r2SCAN with spin–orbit coupling predicts that CrTa<sub>2</sub>B<sub>2</sub> (space group #127) (remark: The undoped crystal's own electrons and holes change the coefficient by 10 μV/K or more up to 10²¹ per cm³ at 300 K, up to 10²¹ at 600 K and up to 10²¹ at 900 K, and the second set's often at heavier doping and lower temperature too. Those values hang on the overlap, and on giving electrons and holes the same relaxation time. r2SCAN can close a real gap) has a relaxation-time-normalized electrical conductivity of the undoped crystal at 300 K of 110 ×10¹⁸ per Ω m s, a relaxation-time-normalized electrical conductivity of the undoped crystal at 600 K of 120 ×10¹⁸ per Ω m s and a relaxation-time-normalized electrical conductivity of the undoped crystal at 900 K of 130 ×10¹⁸ per Ω m s.
r2SCAN with spin–orbit coupling gives ordered Cd<sub>0.5</sub>Zn<sub>0.5</sub>O (space group #33) (remark: The undoped crystal's own electrons and holes change the coefficient by 10 μV/K or more up to 10¹⁹ per cm³ at 600 K and up to 10²⁰ at 900 K, and the second set's often at heavier doping and lower temperature too. Those values, of which some even have their sign reversed, hang on the gap, and on giving electrons and holes the same relaxation time. r2SCAN usually makes a gap too narrow. HSE06 gives these bands a gap of 1.59 eV) a conductivity-to-relaxation-time ratio (undoped, c direction, 300 K) of 0.00022 ×10¹⁸ per Ω m s, a conductivity-to-relaxation-time ratio (undoped, c direction, 600 K) of 0.062 ×10¹⁸ per Ω m s and a conductivity-to-relaxation-time ratio (undoped, c direction, 900 K) of 0.50 ×10¹⁸ per Ω m s.